amorphous In-Zn oxide (In:Zn = 1:2), In atom (bonded to 5 O at 2.09 to 2.18 Å), defect-free, quenched sample 1 by HSE06 on r²SCAN geometries (remark: such values missed their lab check, which had only other elements; a learned potential made the glass) => QCC C_Q for In-115 211 MHz
conversion of SiF3(CH3) and H2O2 to SiF3(OCH3) and H2O in an aqueous medium, non-ionized species at 1 mol·L⁻¹ in pure water, solvent not modeled explicitly by PBE0-D3(BJ)/SMD//B3LYP-D4 (remark: checked against only a few measurements) => ΔG_rxn at 25 °C -300.3 kJ/mol
amorphous InGaZnO4 of low density (5.53 g/cm³), Ga atom (bonded to 4 O; 3.09 Å from the defect) at an O vacancy holding one H (charge -1; as H on metal; the missing O was bonded to 2 In, 1 Ga and 1 Zn; nearest metals Zn at 1.6 Å, In at 2.0 Å, In at 2.7 Å, Ga at 3.3 Å and Zn at 3.4 Å) by HSE06 on r²SCAN geometries (remark: such values missed their lab check; a learned potential made the glass; metals trap two of the electrons, and in HSE06 such forms are almost never as stable as charge +1; includes a lasting rearrangement of the glass) => ⁷¹Ga quadrupolar coupling constant C_Q 18.7 MHz
AlCpCl2 adsorbed on Al-terminated θ-CuAl2(001) by detailed balance with unit sticking on r²SCAN+rVV10//rev-vdW-DF2 (remark: the same calculation in rev-vdW-DF2 missed its lab check on binding energies) => desorption rate constant at 200 °C, log10(k/s⁻¹) 0.2, desorption rate constant at 300 °C, log10(k/s⁻¹) 3.1, desorption rate constant at 400 °C, log10(k/s⁻¹) 5.0
a-Si3N4 with an areal density of 4.3 per nm² for NH2 and 4.3 per nm² for NH, RuO4 adsorbed on a full inhibitor layer of pivalic acid (bound by tBuCOOH + NH2* → C5H9O2* + NH3; 3.4 per nm²), surface cell area 1.16 nm², p = 10 Pa by transition-state theory on HSE06-D3(BJ)//r²SCAN+rVV10 (remark: not checked against measurements; its electronic state is in doubt; one patch of a glass that a learned potential made; the slab has a lower form; with estimated vibrations) => log10 of the equilibrium site occupancy (fraction of sites) by the intact molecule at 250 °C, neglecting reactions -9.4
initially clean Cu(110) surface with Cl at a coverage of 1.4 × 10¹⁴ cm⁻², recoil ejection of Cl from the surface, single trajectory, topmost Cl bonded to 2 Cu atoms of the slab and given 4.014 eV of kinetic energy along the outward normal, 0.72 nm² supercell, T = 0 K by r²SCAN molecular dynamics (remark: the fragment may still share charge with the slab where its flight was stopped) => net upward shift of the chlorine atom 13.04 fs into the trajectory 0.59 Å, net upward shift of the chlorine atom 24.44 fs into the trajectory 1.03 Å, net upward shift of the chlorine atom 40.91 fs into the trajectory 1.56 Å, net upward shift of the chlorine atom 57.68 fs into the trajectory 2.00 Å, net upward shift of the chlorine atom 81.7 fs into the trajectory 2.53 Å
Dy-substituted wurtzite GaN (8.33% cation-site substitution), stress-free, one Ga44Dy4N48 SQS, most favourable unconstrained ferroelectric reversal path identified in a cell of 48 f.u. by HSE06 on r²SCAN+rVV10 geometries (remark: 4f levels left out) => computed energy band gap (at the transition state) 2.98 eV
unsupported (010) nanosheet comprising 6 cationic layers of m-Hf0.5Zr0.5O2 (P21/c), ordering: alternating Hf/Zr planes, biaxial strain: -3%, adsorbates: none by one-shot HSE06 on r²SCAN+rVV10 orbitals and geometries (remark: this method missed its lab check; the k-mesh can miss a band edge) => depth of the bulk valence band maximum below the higher of the two surface vacuum levels 9.11 eV, bulk-based ionization potential (IP) of the surface with lower E_vac 9.07 eV